When the (100) surface of YMn2GeSi (I4mm) (7.7 Å thick) is calculated with DFT-LDA (remark: doubtful: it includes the strain energy of another functional's geometry), the γ_surf is 2.29 J/m².
When LiNbRhIn (F-43m) is calculated with HSE06 hybrid DFT, the incompressibility is 155 GPa.
When the (100) surface of RuSn2 (I4/mcm) (15.9 Å thick) is calculated with DFT (PBEsol), the γ_surf is 1.31 J/m².
When As substituting for Pd in A15 V3Pd (Pm-3n) (1 in 8) is calculated with HSE06 hybrid DFT, the ΔE_sub is -2.38 eV.
When strontium-site calcium (Ca_Sr) (8-fold site) in Sr3PdP4 (Immm) (1 in every 12 substituted) is calculated with optB88-vdW, the density of electronic states g(E) within roughly 0.4 eV on either side of the Fermi level is 0.299 states/eV per atom.
We ran vdW-DF2 on zirconium-site chromium (Cr_Zr) in ZrNi2Si2 (I4/mmm) (1 in every 5 substituted) and found that its density of electronic states g(E) within roughly 0.4 eV on either side of the Fermi level is 0.601 states/eV per atom, its spin polarization near the Fermi level is 0.61 %, its total magnetization of the cell is 2.132 μ_B and its maximum site-projected spin moment is 2.813 μ_B.
We ran r2SCAN meta-GGA on Sn2Ge3SSe4 (Cm) (remark: doubtful: it relaxed to a cell whose proportions differ from the given one's by over 8%) and found that its calculated max. energy gap near EF is 0.471 eV and its calculated gap between the highest occupied and lowest unoccupied levels is 0.471 eV.
We ran BEEF-vdW on Rb2NaMgF6 (I4/mmm) and found that its density of electronic states g(E) within roughly 0.4 eV on either side of the Fermi level is 1.472 states/eV per atom.